Simulation summary

Formula, Space group, Case, Functional, Result
triclinic C₁₄H₁₄Cl₂N₂OZn, P1̄, -, HSE06+D3, calculated direct band gap 2.855 eV
monoclinic calcium pyroniobate, C2/m, biaxially strained by +1% in the (001) plane, r2SCAN, longest O bond length in the first coordination shell 1.922 Å; out-of-plane strain ε⊥ for the (001) orientation -1.237 %
TiMoN, I41md, +1% uniaxial strain along [110], LAK, DOS near EF (about ±0.2 eV) 0.680 states/eV per atom
trigonal NbTaVN₃, P3m1, -, LDA, DOS near EF (about ±0.2 eV) 0.607 states/eV per atom
cubic Pt₃Ta, Pm3̄m, biaxially strained by +2% in the (110) plane, r2SCAN, ρ 19.86 g cm⁻³; mean nearest-neighbour (NN) spacing 2.755 Å; minimum distance from Ta to its nearest neighbors 2.755 Å; longest Ta bond length in the first coordination shell 2.867 Å; out-of-plane strain ε⊥ for the (110) orientation -1.974 %
tetragonal Sn₂Mn₂Tm, I4/mmm, -, PBEsol+U+SOC, DOS near EF (about ±0.2 eV) 1.133 states/eV per atom; maximum local spin moment 2.491 μ_B; maximum magnitude of the site-projected orbital moment 1.789 μ_B
trigonal ZnCd₂Te₃, P3m1, -, MACE-MPA-0 (machine-learned potential), arithmetic mean of the Voigt and Reuss shear moduli 13.55 GPa; polycrystalline Young's modulus (Hill) 36.18 GPa; elastic tensor component C11 57.78 GPa; elastic tensor component C12 26.90 GPa; elastic tensor component C13 23.09 GPa; elastic tensor component C33 68.08 GPa
PtZn2Cu4, R3m, -, HSE06, DOS near EF (about ±0.2 eV) 0.281 states/eV per atom